DFT results

Formula & Space group & System & Functional & Result & observed \\
\hline
Ag$_2$Al$_7$ (2$\bar{1}$$\bar{1}$2) & P$\bar{3}$1m & - & r²SCAN & workfunction 4.15 eV & - \\
Cu$_2$AuGa$_8$ & P4/mmm & - & r2SCAN, from the Fermi surface & directionally averaged Drude plasma energy 7.00 eV & - \\
Cu$_3$Ge$_{15}$O$_{26}$ (001) & Pm & - & r²SCAN & γ$_{surf}$ 0.29 J/m^2 & - \\
AlRe$_3$O$_{12}$ & Ia$\bar{3}$ & - & r2SCANh & volume 18.6 Å3/atom & - \\
Ag$_6$TlSe & Cmcm & - & r2SCAN+rVV10 & volume 19.8 Å3/atom & - \\
KAsP2O7 & P-1 & - & HSE06, on the structure from r2SCAN, of the electrons alone, at long wavelengths & optical birefringence from the HSE06 hybrid functional 0.101; refractive index from the HSE06 hybrid functional 1.666 & - \\
FeCoSi$_2$ (010) & P2$_1$/m & - & r²SCAN & γ$_{surf}$ 2.13 J/m^2 & - \\
CdAu$_2$SiTe$_4$ & I$\bar{4}$2m & - & r2SCAN+rVV10 & volumetric mass density 7.14 g/cm^3; energy of cohesion 3.08 eV/atom; DOS at the Fermi level 0.002 per eV per atom & - \\
Ta$_3$W$_4$B$_2$ & Cmmm & spin-orbit: if heavy & the bands' velocities (r2SCAN, with PBEsol's spin-orbit correction) & r²SCAN intraband plasma frequency with spin-orbit coupling correction, if any 3.78 eV & - \\
HfO$_2$ & P4$_2$/nmc & - & r2SCAN, harmonic & min ω$_{opt}$(Γ) (r2SCAN, < 0 if imaginary) 60 cm^-1; ω$_{max}$(Γ) (r2SCAN, no LO-TO splitting) 676 cm^-1; r2SCAN frequency of the softest cell-doubling mode (imaginary shown as negative) 27 cm^-1; largest imaginary phonon frequency (r2SCAN, given as negative, 0 if none) 0 cm^-1; maximum phonon frequency (r2SCAN) 733 cm^-1; r²SCAN mean phonon frequency 358 cm^-1 & HfO2 (monoclinic, P21/c): highest zone-centre phonon = 774 cm⁻¹ (highest Raman-active mode, Raman spectroscopy) \\
ZnBeO2 & I-42d & (102) surface & r²SCAN & γ$_{surf}$ 1.31 J/m^2 & - \\
Ni(BrO$_3$)$_2$ & P2$_1$/c & - & r2SCAN+U & volume 13.9 Å3/atom & - \\
Hf$_2$Au$_3$ (105) & I4/mmm & - & r2SCAN+rVV10 & workfunction 4.58 eV & - \\
(NO)(PF$_6$) & P1 & element: O, hole: whole & r2SCAN, with a whole hole & first inflection point of the O K-edge with a full core hole 535.1 eV; O K-edge first-peak energy with a full core hole 535.4 eV; cross-section σ at the first oxygen K-edge NEXAFS peak with a full 1s hole 7.645 Mb; O K-edge XAS energy at maximum intensity, E$_{max}$ (FCH) 535.4 eV & - \\
TiV$_2$O$_7$ & Pa$\bar{3}$ & - & r2SCAN+U & bulk modulus B$_0$ 68 GPa & - \\
ZnIn2SnAs4 & I-4 & - & rev-vdW-DF2 & volumetric mass density 5.42 g/cm^3; energy above the lowest-energy combination of other phases 2 meV per atom & - \\